| crystal | space group | system | functional | longitudinal (P-wave) modulus fed into AMSET [GPa] |
|---|---|---|---|---|
| Ga3CuP2Se2 | No. 115 | temperature: 300, bands: hse06, carriers: electrons, doping: 19 | strained cells' stresses (r2SCAN+rVV10) | 139 |
| SnInTe3 | No. 148 | temperature: 900, bands: hse06, carriers: electrons, doping: 19 | strained cells' stresses (r2SCAN+rVV10) | 43 |
| half-Heusler RhScTe | - | temperature: 600, carriers: electrons, doping: 19 | DFT (r2SCAN) | 190 |
| Ba5OS4 | No. 79 | - | strained cells' stresses (r2SCAN) | 76 |
| InSiTe3 | No. 162 | - | strained cells' stresses (r2SCAN+rVV10) | 49 |
| Mg2SeS | No. 115 | - | strained cells' stresses (r2SCAN) | 80 |
| MgTeO4 | No. 13 | temperature: 900, bands: hse06, carriers: holes, doping: 19 | strained cells' stresses (r2SCAN+rVV10) | 263 |
| MgSnP2 | I-42d | - | strained cells' stresses (r2SCAN) | 102 |
| HgMgTe2 | No. 122 | temperature: 900, bands: hse06, carriers: electrons, doping: 19 | strained cells' stresses (r2SCAN) | 57 |
| zinc-blende AlAs | F-43m | - | strained cells' stresses (r2SCAN+rVV10) | 137 |
| V2SrO6 | No. 62 | - | strained cells' stresses (r2SCAN) | 145 |
| Tl2SiSe3 | No. 2 | - | strained cells' stresses (r2SCAN+rVV10) | 34 |
| SrGa2N2 | R-3m | - | strained cells' stresses (r2SCAN) | 237 |
| RhLaSe3 | No. 62 | temperature: 600, carriers: electrons, doping: 19 | strained cells' stresses (r2SCAN+rVV10) | 146 |
| Cd3Te2Se | No. 9 | - | strained cells' stresses (r2SCAN+rVV10) | 65 |
| InNaCl3 | No. 4 | temperature: 900, bands: hse06, carriers: electrons, doping: 19 | strained cells' stresses (r2SCAN) | 34 |
| Ga2SiTe | I-42d | temperature: 300, carriers: electrons, doping: 19 | strained cells' stresses (r2SCAN+rVV10) | 107 |
| SrLi2GeTe4 | No. 121 | - | strained cells' stresses (r2SCAN+rVV10) | 50 |
| InZnAsS | No. 160 | - | strained cells' stresses (r2SCAN+rVV10) | 103 |
| Sb2TeS2 | No. 166 | - | strained cells' stresses (r2SCAN+rVV10) | 62 |
| BaSe2S | P-421m | - | strained cells' stresses (r2SCAN) | 59 |
| Ga2GeSe | I-42d | - | strained cells' stresses (r2SCAN+rVV10) | 110 |
| Zn3Mo2O9 | P21/m | - | strained cells' stresses (r2SCAN+U) | 89 |
| ilmenite-type NbNaO3 | No. 148 | temperature: 300, carriers: holes, doping: 19 | DFT (r2SCAN) | 145 |
| Sr4BiNTe | P4/nmm | temperature: 600, bands: hse06, carriers: holes, doping: 19 | strained cells' stresses (r2SCAN+rVV10) | 73 |
| CaCdSeS | P3m1 | - | strained cells' stresses (r2SCAN+rVV10) | 57 |
| InGeSe | No. 166 | - | strained cells' stresses (r2SCAN+rVV10) | 61 |
| BaSn3S4 | Pm | - | strained cells' stresses (r2SCAN+rVV10) | 70 |
| CdMg3Te4 | No. 115 | temperature: 600, bands: hse06, carriers: electrons, doping: 19 | strained cells' stresses (r2SCAN+rVV10) | 57 |
| BeCu2SiTe4 | No. 121 | - | strained cells' stresses (r2SCAN) | 101 |
| GaMg2AgS4 | No. 31 | temperature: 600, bands: hse06, carriers: holes, doping: 19 | strained cells' stresses (r2SCAN) | 90 |
| Cu2S | P43212 | - | strained cells' stresses (r2SCAN) | 146 |